[GGA-PBEsol] ScIrAs (space group P31m), neutral As vacancy (next to 6 Ir and 3 Sc), 27-atom cell: mean outward shift of the defect site's first shell of neighbours = -0.157 Å, largest shift of a host atom = 0.490 Å
[WC] triclinic Al5In3Ga4As12 (space group P1) (remark: doubtful: it includes the strain energy of another functional's geometry): energy of formation = -0.32 eV/atom
[LDA] In3GaTe4 (space group I-42m), (100) surface, 12.4 Å film (remark: doubtful: it includes the strain energy of another functional's geometry): surface energy = 0.27 J/m2
[HSE06@PBE] wurtzite GaAs (space group P63mc), (10-10) surface, 6.9 Å film: ionization energy = 5.34 eV; vs observed: GaAs (phase not stated): ionisation energy = 5.47 eV (photothreshold)
[GGA-PBEsol] orthorhombic HfTiV2O8 (space group C222) (remark: doubtful: the cell and its end members may not have kept one structure): energy of mixing from TiVO4 and HfVO4 in the I-4m2 structure = 0.195 meV/atom
[GGA-PBEsol] orthorhombic W3Mo2 (space group Fmmm), (010) face, 4.4 Å thick film: calculated band gap = 0.00 eV
[PBE+D3(BJ)] hexagonal TaWSe4 (space group P-6m2), As dopant on a Se site (next to 3 W), 1 in every 16 substituted: lattice constant a = 3.358 Å, lattice constant c = 12.56 Å, mean distance from the doped site to its 3 nearest neighbours = 2.550 Å, change in volume per atom = -0.759 %
[LDA] monoclinic AlB3N2P2 (space group Cm), neutral B vacancy defect (site 1 of 3), 32-atom simulation cell, with respect to the elemental phases (remark: doubtful: it includes the strain energy of another functional's geometry): defect formation energy = 2.74 eV
[PBE+D3(BJ)] trigonal HfSnPtSe6 (space group P3m1): lattice constant a = 3.766 Å, lattice constant c = 17.10 Å
[LDA] orthorhombic AgTlTe (space group Pnma), (010) face, 9.7 Å thick film: ionization energy = 4.75 eV
[r²SCAN] rhombohedral MgHgSeTe (space group R3m), Sb dopant on a Te site (next to 3 Hg and 1 Mg), 1 in every 8 substituted: substitution energy = 1.08 eV
[PBE+D4] rock salt lithium hydride, (110) face, 4.2 Å thick film: ionization energy = 4.01 eV
[LDA] ε-indium sulfide, (0001) face, 11.9 Å thick film: ionization energy = 6.90 eV
[GGA-PBEsol] rhombohedral Sc2InAlO6 (space group R3): lattice constant a = 5.236 Å, lattice constant c = 13.98 Å
[PBE+D3(BJ)] trigonal ZrTiS4 (space group P-3m1), neutral S self-interstitial, 24-atom supercell at +1% (0001) epitaxial strain: largest shift of a host atom = 1.031 Å
[GGA-PBEsol] tetragonal SrCaF4 (space group P4/mmm), (101) face, 6.5 Å thick film: mean distance to the nearest neighbour = 2.367 Å, distance between the film's outermost nuclei = 4.858 Å, shortest distance between two atoms = 2.327 Å